AgAuO2 (space group P21/c) by r2SCAN -> m_e* (DOS) 1.7 m0, effective density of states in the conduction band at 300 K 5.4e+19 per cm³, energy separation between the two lowest conduction bands 0.67 eV, hole effective mass m_h* 1.2 m0, hole density-of-states effective mass 1.4 m0, N_V (300 K) 4e+19 per cm³